Computed values

* monoclinic HfZrTi2O8 (Pm): RPBE calculated Eg 2.76 eV
* tetragonal Ba3SiO5 (I4/mcm): PBE0 calculated Eg 5.70 eV
* FePt2Hg (P4/mmm), (110) surface, 4.1 Å film: DFT (LDA) calculated Eg 0.00 eV
* ZnSe, slab model of the (10-10) surface, ~14 Å thick: HSE06@PBE calculated Eg 2.66 eV
* α-CsHF2 (I4/mcm), (100) surface, 12.2 Å film: HSE06@PBE calculated Eg 8.42 eV
* trigonal Te (P3121), (0001) surface, 13.9 Å film: DFT (r2SCAN) calculated Eg 0.00 eV; vs experiment: bulk Te (P3121): band gap 0.34 eV (298 K)
* orthorhombic SrCaTiSnO6 (Pmmm): WC calculated Eg 2.87 eV
* FeCo3 (Pm-3m): DFT (PBEsol) calculated Eg 0.00 eV
* monoclinic LiSbSe2 (Cm): HSE06@PBE (remark: doubtful: the step to a band edge, which was taken from another method's bands, may not hold here) calculated Eg 0.37 eV
* monoclinic WMoSTe3 (C2/m): DFT (r2SCAN) calculated Eg 0.59 eV
* 3R-ZrCl2 (R3m), 2D form, 1L: PBE+D3(BJ) calculated Eg 0.95 eV
* ZrO2, slab model of the (100) surface, ca. 9 Å thick, outermost zirconium exchanged for hafnium: DFT (PBE) calculated Eg 3.12 eV